Simulation summary

formula & system & functional & remark & r(C-La) at the TS, bond formed [angstrom] & r(B-F) at the TS, bond formed [angstrom] & interatomic B-C distance in the activated complex (bond cleaved by the reaction) [angstrom] & interatomic F-La distance in the activated complex (bond cleaved by the reaction) [angstrom] & lower bound on the magnitude of the transition-state imaginary frequency [cm⁻¹] \\
\hline
LaF3(0001) & ligand transfer F* + B(CH3)3 → CH3* + BF(CH3)2, which hands CH3 to a top La atom (originally bonded to 9 F), 1.33 nm² cell & r²SCAN+rVV10 & the saddle covers only a later part of the step & 3.01 & 1.39 & 2.57 & 5.64 & 239 \\